Computed values

Crystal; Space group; System; Theory; Remark; Result; measured
GdScO₂; #166; at 12 GPa; HISS; -; calculated electronic band gap 0.0 eV; -
HfTi₂GeO₈; #10; -; PBEsol; -; minimum optical phonon frequency ω_min at the Γ point (imaginary modes negative) 49.13 cm-1; -
Al₂B₃N₅; #119; -2% biaxial strain in the (100) plane; PBEsol; without LO-TO splitting; highest Γ-point phonon frequency 1150 cm-1; -
ZrCoNiSi₂; #119; +2% uniaxial strain along [001]; HISS; -; volume per atom 14 Å³ per atom; -
TiSn₂Se₆; #148; -; r²SCAN+D3(BJ); doubtful: it relaxed to a cell whose proportions differ from the given one's by over 8%; "elastic stiffness c33 26.05 GPa; elastic stiffness c44 8.98 GPa; Poisson's ratio from the Hill-averaged bulk and shear moduli 0.268"; -
Na₂LiSbS₄; #111; -; DSH+SOC; -; calculated min. direct gap 6.243 eV; -
TiRhAs; #216; -; MS2; -; conduction-band effective mass 0.62 mₑ; -
InGa₂Al₃Sb₆; #156; -; r²SCAN+D3(BJ)+SOC; -; volume per atom 30 Å³ per atom; -
Lu2O2Te; P-3m1; -; r2SCAN; -; "calculated density 9.488 g cm⁻³; mean nearest-neighbor separation 2.388 Å; a-axis lattice constant 3.818 Å; c-axis lattice parameter 7.063 Å; ⟨d_NN⟩ (Te site, 6-fold coordination) 3.087 Å"; -
Al₅As₃Bi₂; #160; on the lattice of Al5As3Sb2; r2SCAN; -; calculated electronic band gap 0.4 eV; -
K₂TlCl₃; #71; -; r2SCAN; -; calculated min. direct gap 4.391 eV; -
Cs4Mg2Pb2As3P; Fmm2; on the lattice of Cs4Mg2Cd2As3P; r2SCAN; without LO-TO splitting; highest Γ-point phonon frequency 239 cm-1; -
LiCa₂AgI₆; #146; -; PET-MAD-S 1.6 (machine-learned potential); -; minimum optical phonon frequency ω_min at the Γ point (imaginary modes negative) 38.45 cm-1; -
Ba₂MgInZn₂Ga₄; #21; -0.5% biaxial strain in the (001) plane; r2SCAN; -; "maximum first-shell bond length around barium 3.630 Å; strain along the (001) plane normal 0.332 %"; -
In₆GaAs₃Sb₄; #8; at 1 GPa; r2SCAN; -; minimum optical phonon frequency ω_min at the Γ point (imaginary modes negative) 34.51 cm-1; -
LuScNb2O8; Cm; -; r2SCAN; doubtful; hole effective mass (harmonic mean over directions) 4.257 mₑ; -
Ir₃Si; #140; -; PBEsol; -; ΔE_f -0.4 eV atom⁻¹; formation enthalpy -36.7 kcal/mol, or -0.398 eV/atom (298 K)
Cu₂CdGeSSe₃; #8; at 1 GPa; HSE06; -; calculated electronic band gap 1.1 eV; -
γ-TiAl; -; -1% uniaxial strain along [001]; HSE06; -; "density of states N(E) averaged over approximately E_F ± 0.2 eV 0.556 states/eV per atom; average band velocity magnitude at E_F 5.431 10⁵ m/s; E_strain 0.952 meV/atom; uniaxial stress (tension positive) -1.670 GPa"; -
In2AlNP2; P3m1; -; PBEsol; -; ΔE_f -0.2 eV atom⁻¹; -
NiCo₃; #47; -; r2SCAN; -; minimum optical phonon frequency ω_min at the Γ point (imaginary modes negative) 143.4 cm-1; -
AlAsSiSe; #156; +2% uniaxial strain along [11-20], other dimensions held; rVV10; -; minimum optical phonon frequency ω_min at the Γ point (imaginary modes negative) 66.78 cm-1; -
W3TiC4; Amm2; -; PET-MAD-S 1.6 (machine-learned potential); -; volume per atom 11 Å³ per atom; -
Ta₂WVC₄; #38; -; r2SCAN; -; density of states N(E) averaged over approximately E_F ± 0.2 eV 0.653 states/eV per atom; -